| formula | system | theory | remark | Hf-O bond length (min) [Å] | d_max(Hf–O) [Å] | Hf(surface)-N(adsorbate) bond distance [Å] |
|---|---|---|---|---|---|---|
| OH-terminated amorphous HfO2 (6.7 OH nm⁻²) | surface Hf atom (bonded to 6 O, and to N of the adsorbate; 1.4 Å below the adsorbate-free surface's top heavy atom) beside intact adsorbed Zr(NMe2)4, coverage 0.84 per nm² | r2SCAN+rVV10 | one small patch, and a learned potential made the glass; at best metastable, as a reacted form is lower; a bond of the surface opens | 2.05 | 2.29 | 2.32 |